Simulation summary

Compound & Symmetry & Case & Method & Remark & Result \\
\hline
ordered In₀.₂₅Ga₀.₂₅Al₀.₅Sb₀.₅As₀.₅ & Cm, No. 8 & - & r2SCAN+D3(BJ)-ATM & doubtful & static k value 13.3 \\
Pb2HgO2Cl2 & C2/m & - & GGA-PBEsol & - & average electronic part of the relative permittivity 5.426; orientationally averaged refractive index in the long-wavelength limit 2.329 \\
SrMgSe$_{2}$ & R$\bar{3}$m & - & GGA-PBEsol & - & calculated electronic band gap 2.17 eV \\
NbGa & Cmcm & (010) plane strained biaxially by -1.5%, remaining dimensions unchanged & DFT-LDA & doubtful: the average over energy may be far from the value at the Fermi level itself, and can even change the other way & D(E) averaged from about 0.2 eV below to about 0.2 eV above E$_{F}$ 0.251 states/eV per atom \\